Simulation summary

crystal & space group & case & functional & surface energy σ [J/m²] \\
\hline
trigonal CaCdSSe & #156 & (10-13) surface plane & r²SCAN & 0.47 \\